ordered Sc0.4In0.4Al0.2N [R3m] by r²SCAN (remark: doubtful) -> hole mass (harmonic mean over directions) 0.575 m_e
Zr2AgAl [I4/mmm] by r²SCAN (remark: doubtful) -> resistivity times mean free path, ρλ (along c) 17.21 10⁻¹⁶ Ω m²
ScHf3Ta2 [P-62m] by GGA-PBEsol -> density of states within about 0.2 eV of the Fermi level 1.195 states/eV per atom, Drude plasma energy (mean over directions) 2.881 eV, Drude plasma energy (in the basal plane) 2.845 eV, Drude plasma energy (along c) 2.952 eV, resistivity times mean free path, ρλ (mean over directions) 14.23 10⁻¹⁶ Ω m², resistivity times mean free path, ρλ (in the basal plane) 15.36 10⁻¹⁶ Ω m²
ordered Sn0.5Ge0.25Si0.25 [P-4m2] by GGA-PBEsol -> bulk modulus 56 GPa
ordered Ba0.5Sr0.5HfO3 [R3], +2.25% shear strain between [0001] and [11-20] by DD-RSH-CAM -> calculated band gap 7.53 eV
Y3RhAl3Sn2 [P-62m] by GGA-PBEsol (remark: without LO-TO splitting) -> highest zone-center phonon frequency 336 cm⁻¹
Al4N3P [Cm], +1.5% shear strain between [010] and [100] by HSE -> lowest optical phonon at the zone centre (negative if imaginary) 156.0 cm⁻¹
AgCN [P6mm] by mTASK -> hole mass (harmonic mean over directions) 1.496 m_e
BrF5 [Cmc21], at 4.5 GPa by r2SCAN+D3(BJ) -> longest distance from F to its first shell of neighbours 1.839 Å, change in volume -16.00 %
r-BN, at 3 GPa by DFT-LDA -> lowest optical phonon at the zone centre (negative if imaginary) 703.7 cm⁻¹
HfZr2S2Se4 [P3m1] by rVV10 -> calculated smallest direct gap 0.891 eV
La3Y2LuSe3S3 [Cm] by HSE -> volume 24.1 Å³ per atom
ordered ZrCuGe0.5Si0.5P [P-4m2] by r²SCAN -> calculated band gap 0.00 eV
ordered Na2SnSe1.5S0.5Te [P1] by GGA-PBEsol (remark: without LO-TO splitting) -> highest zone-center phonon frequency 359 cm⁻¹
NaRhO2 [R3m] by PBEsol on HSE06 bands with spin–orbit coupling -> electron mobility at 300 K (mean over directions) 43.95 cm²/(V s), electron mobility at 300 K (in the basal plane) 48.66 cm²/(V s), electron mobility at 300 K (along c) 34.53 cm²/(V s)
ordered K0.5Na1.5Te [P-4m2] by r2SCAN+D4 -> mean electron effective mass 0.26 electron masses
MgCdSn2SbAs3 [Cm] by PET-OMat-S (machine-learned potential) -> shear modulus (Hill average) 19.54 GPa, Young's modulus (Hill average) 50.75 GPa, Poisson's ratio (Hill average) 0.298, longitudinal speed of sound in a polycrystal 3.733 km/s, transverse speed of sound in a polycrystal 2.001 km/s, elastic Debye temperature 212.6 K
SnHfSi2O7 [C2] by r²SCAN (remark: doubtful) -> hole mass (harmonic mean over directions) 1.940 m_e
WRu4Al3 [I4/mmm], -2.25% uniaxial strain along [100] by r²SCAN -> lattice constant c 12.11 Å, density 10.26 g/cm³, mean distance to the nearest neighbour 2.568 Å, shortest distance from W to its first shell of neighbours 2.581 Å, longest distance from W to its first shell of neighbours 2.628 Å, mean transverse strain 0.648 %
Pd2InTi [P4/mmm] by MACE-MPA-0 (machine-learned potential) (remark: without LO-TO splitting) -> highest zone-center phonon frequency 191 cm⁻¹
NbAgCo4 [F-43m] by PBEsol+DMFT -> largest lasting moment of a d shell in the paramagnet 0.443 μB, largest instantaneous moment of a d shell 1.758 μB, mass enhancement of the quasiparticles 1.743
LaPtGe3 [I4mm], +3% uniaxial strain along [001], other dimensions held by MACE-MPA-0 (machine-learned potential) (remark: without LO-TO splitting) -> highest zone-center phonon frequency 199 cm⁻¹
CsTlCuAgBr3Cl [P1] by GGA-PBEsol -> volume 33.3 Å³ per atom
Ti2Pt3 [C2/m] by HSE -> formation energy -1.04 eV per atom